DFT results

Within DFT (LDA), CrMoRu (Imma) is found to have a density of states within about 0.4 eV of the Fermi energy of 0.811 states/eV per atom. P2S3 (Pnma, #62) was studied in r2SCAN+D3(BJ), where its volumetric mass density equals 2.572 g/cm³, its mean distance to the closest neighbouring atom equals 2.140 Å, its a-axis length equals 10.90 Å, its b equals 3.333 Å, its unit-cell parameter c equals 11.24 Å and its average distance from the P site to its first coordination shell equals 2.309 Å. Experimentally, Bi2Te3 (R-3m) at ambient pressure has a smallest direct gap of 0.18 eV. rhombohedral Bi2Te3 (R-3m, #166) (at 1.5 GPa) was studied in HSE06+D3(BJ), where its computed minimum direct band gap equals 0.691 eV. Within HSE12s, LuSc3Zn2In2 (I4mm) is found to have a cell volume per atom of 21.4 Å³/atom. CaY2Pt3 (P4/mmm) was studied in optB88-vdW, where its density of states within about 0.2 eV of the Fermi energy equals 0.479 states/eV per atom. Sc3Co6CdIn2 (C2/m, #12) was studied in DFT (r2SCAN), where its density of states within about 0.4 eV of the Fermi energy equals 0.654 states/eV per atom. Ba2Sr2As2O (I4/mmm, #139) was studied in DFT-PBEsol, where its minimum optical phonon frequency ω_min at the Γ point (imaginary modes negative) equals 56.19 cm⁻¹. BaAgBiSe3 (P21/m, #11) was studied in DFT (r2SCAN), where its E_f equals -1.03 eV atom⁻¹. MgCN2 (R-3m, #166) (-0.8% strain applied along the [11-20] axis) was studied in sX-LDA, where its computed minimum direct band gap equals 5.178 eV. Within PET-OMat-S (machine-learned potential), LiCoBr4 (I-4) is found to have a bulk modulus B of 4 GPa. Within hybrid DFT (HSE06), Hf2S (P63/mmc, #194) (-1.2% (10-10) biaxial strain) (remark: without LO-TO splitting) is found to have a maximum zone-center phonon frequency (no LO-TO splitting) of 337 cm⁻¹. In3Ga3Sb2P4 (Cm, #8) (-1.6% (001) biaxial strain) was studied in DFT (r2SCAN), where its minimum optical phonon frequency ω_min at the Γ point (imaginary modes negative) equals 31.64 cm⁻¹. Ca2BiBr (R-3m, #166) (+1% strain applied along the [0001] axis) was studied in DFT (r2SCAN), where its minimum optical phonon frequency ω_min at the Γ point (imaginary modes negative) equals 37.71 cm⁻¹. Within DFT-PBEsol, Fr2Li3I4Br (C2/m) is found to have an ε(0) of 8.2. Within r2SCAN+D3(BJ), AlIn2GaPSb3 (Pm, #6) is found to have a density of states within about 0.4 eV of the Fermi energy of 0.084 states/eV per atom and an enthalpy of mixing ΔH_mix from the Amm2 end members In3GaPSb3 and Al3GaPSb3 of 16.99 meV/atom. Within hybrid DFT (HSE06), AgHg2AlSe2S2 (Cm, #8) (remark: doubtful) is found to have a directional harmonic mean hole mass ⟨1/m_h*⟩⁻¹ of 0.447 m0. cubic CaGeO3 perovskite was studied in HISS (remark: without LO-TO splitting), where its maximum zone-center phonon frequency (no LO-TO splitting) equals 743 cm⁻¹. Within LAK, CdCoS2 (P-4m2) (remark: not the ground state; doubtful: it includes the strain energy of another functional's geometry) is found to have an E_f of -0.44 eV atom⁻¹. AuCuInGaTe2Se2 (P1, #1) was studied in DFT (r2SCAN), where its Hill-averaged shear modulus G_H equals 19.54 GPa, its Young's modulus (Voigt–Reuss–Hill average) equals 51.55 GPa, its enthalpy of mixing ΔH_mix from the I-4 end members AuCuInGaTe4 and AuCuInGaSe4 equals 9.061 meV/atom, its polycrystalline Poisson's ratio ν (Hill average) equals 0.319, its polycrystalline P-wave velocity equals 3.361 km/s and its shear sound speed (polycrystalline) equals 1.732 km/s. Within PET-MAD-S 1.6 (machine-learned potential), NbZn (P21/m, #11) is found to have a minimum optical phonon frequency ω_min at the Γ point (imaginary modes negative) of 104.5 cm⁻¹. Sr2Zn3 (P-3m1, #164) was studied in PET-OMat-S (machine-learned potential) (remark: without LO-TO splitting), where its maximum zone-center phonon frequency (no LO-TO splitting) equals 188 cm⁻¹. Within DFT-PBEsol, Ca6S5Se (C2/m, #12) (at 4 GPa) is found to have a computed bandgap of 1.92 eV. Within DFT (r2SCAN), InNbO4 (C2/m, #12) (at the lattice parameters of GaNbO4) is found to have a mean distance to the closest neighbouring atom of 1.881 Å and an average In-site bond length (6 nearest neighbors) of 2.072 Å. Within SCAN+rVV10, Mg2TiGeO6 (C2/m, #12) (at the lattice parameters of Mg2SiGeO6) is found to have a computed minimum direct band gap of 2.669 eV. Within PBE0, Na2LiSe3 (Cm) is found to have a computed minimum direct band gap of 2.747 eV. Within DFT-PBEsol, BaYCuSe3 (Cmcm, #63) (-2% (001) biaxial strain) (remark: doubtful) is found to have an average high-frequency dielectric constant of 8.140 and a direction-averaged n(0) of 2.853. LaBr2 (R3m) was studied in HSE06+D3(BJ), where its minimum optical phonon frequency ω_min at the Γ point (imaginary modes negative) equals 34.73 cm⁻¹. ScZrSnN (P-3m1) (on the lattice of ScTiSnN) was studied in DFT (r2SCAN), where its mean distance to the closest neighbouring atom equals 2.391 Å and its average Zr-site bond length (3 nearest neighbors) equals 2.234 Å. SrAgZn2Al (Imm2) was studied in SCAN, where its computed bandgap equals 0.00 eV. BaSe2S (P-421m) was studied in HISS, where its cell volume per atom equals 27.8 Å³/atom. KSrRhH6 (F-43m, #216) (+3% biaxial strain in (110), no Poisson relaxation) was studied in PET-OMAD-S (machine-learned potential), where its E_strain equals 5.218 meV/atom and its mean biaxial stress (tension positive) equals 2.068 GPa. InAlS2 (Ima2, #46) was studied in r2SCAN+D3(BJ), where its directional harmonic mean hole mass ⟨1/m_h*⟩⁻¹ equals 0.541 m0.